[rev-vdW-DF2] amorphous SiO2 with 4.1 OH per nm², band of the antisymmetric deformation of CH3 bonded to C (mixed with the scissor of CH2 bonded to C and N; antisymmetric deformation of CH3 bonded to N; 7 modes per cell) at the reacting site before the step O-H* + O-Hf(NEtMe)3* → (O)2Hf(NEtMe)2* + HNEtMe (earlier: Hf(NEtMe)4 binds at O-H and loses NEtMe as HNEtMe), 1.5 nm² cell (remark: not checked against measurements; one small patch, and a learned potential made the glass): infrared intensity (per cell, field normal to the surface) = 14 km/mol
[r2SCAN with HSE06 band edges] rutile SnO₂, Sr-for-Sn substitution (Sr_{Sn}), at the chemical-potential limit giving the lowest formation energy, Δμ(Sr) = -5.67 eV, Δμ(Sn) = -3.41 eV (elemental references) (remark: not checked against measurements): formation energy with Fermi level at valence band top (charge 0) = 6.72 eV, formation energy with Fermi level at valence band top (charge -2) = 8.49 eV